Computed values

crystal  space group  case  method  result
monoclinic SrSi7N10  Pc, no. 7  electrons  r2SCAN with spin–orbit coupling  Seebeck coefficient at 300 K (doping 1e+18 per cm³) -397 μV/K; Seebeck coefficient at 300 K (doping 1e+19 per cm³) -207 μV/K; Seebeck coefficient at 300 K (doping 1e+20 per cm³) -65 μV/K; Seebeck coefficient at 300 K (doping 1e+21 per cm³) -29 μV/K
Zn2PN3  Cmc21  electrons  HSE06 with spin–orbit coupling  Seebeck coefficient at 300 K (doping 1e+18 per cm³) -356 μV/K; Seebeck coefficient at 300 K (doping 1e+19 per cm³) -171 μV/K; Seebeck coefficient at 300 K (doping 1e+20 per cm³) -49 μV/K